crystal  space group  theory  remark  result
rhombohedral AgFe2IO6  R3  r2SCAN meta-GGA  doubtful  reciprocal of the direction-averaged inverse hole effective mass 2.370 m₀
rhombohedral SrMgNH  R3m  r2SCAN meta-GGA  doubtful  reciprocal of the direction-averaged inverse hole effective mass 2.050 m₀
trigonal SnZr2S3Se3  P3m1  GLLB-SC  -  reciprocal of the direction-averaged inverse hole effective mass 0.414 m₀
rhombohedral Rb3K2AgBiSb  R3m  r2SCAN meta-GGA  doubtful  reciprocal of the direction-averaged inverse hole effective mass 0.960 m₀
monoclinic MgGeO3 (magnesium metagermanate)  P2_1/m  r²SCAN+D3(BJ)  -  reciprocal of the direction-averaged inverse hole effective mass 3.546 m₀
monoclinic SnPb4SeTe4  C2/m  optB88-vdW  doubtful  reciprocal of the direction-averaged inverse hole effective mass 0.122 m₀
monoclinic Cs2H2SSe  Pm  r2SCAN meta-GGA  -  reciprocal of the direction-averaged inverse hole effective mass 1.121 m₀
AsP5  Cm  r²SCAN+D3(BJ)-ATM  -  reciprocal of the direction-averaged inverse hole effective mass 0.448 m₀
orthorhombic InGa3AlAs5  Imm2  DFT (PBEsol)  -  reciprocal of the direction-averaged inverse hole effective mass 0.082 m₀; arithmetic mean of the Voigt and Reuss shear moduli 37.96 GPa; Young's modulus (Voigt–Reuss–Hill average) 95.69 GPa; polycrystalline Poisson's ratio ν (Hill average) 0.261; estimated Vickers hardness (empirical correlation) 5.731 GPa
monoclinic ThSe2Cl2  C2/m  r²SCAN+D3(BJ)  doubtful  reciprocal of the direction-averaged inverse hole effective mass 1.208 m₀
tetragonal Li2CaTiO4  I-42m  BEEF-vdW  doubtful  reciprocal of the direction-averaged inverse hole effective mass 4.926 m₀
rhombohedral Na2MgSnBr6  R3  DFT (PBEsol)  -  reciprocal of the direction-averaged inverse hole effective mass 2.971 m₀; arithmetic mean of the Voigt and Reuss shear moduli 9.22 GPa; Young's modulus (Voigt–Reuss–Hill average) 24.60 GPa; elastic modulus C11 35.79 GPa; elastic modulus C12 18.40 GPa
tetragonal Cs2SrMnI4Br2  I4/mmm  TASK  -  reciprocal of the direction-averaged inverse hole effective mass 0.905 m₀; maximum site-projected spin moment 4.544 μ_B
Cs3Rb5Te4  Pm  DFT-LDA  -  reciprocal of the direction-averaged inverse hole effective mass 1.038 m₀; energy relative to the composition-weighted average of Cs2Te and Rb2Te in their Pnma forms 13.05 meV/atom
trigonal SrPbSO6  P312  PBEsol+D3(BJ)  -  reciprocal of the direction-averaged inverse hole effective mass 3.936 m₀
monoclinic BaHfBi2O8  C2/m  r2SCAN meta-GGA  doubtful  reciprocal of the direction-averaged inverse hole effective mass 2.371 m₀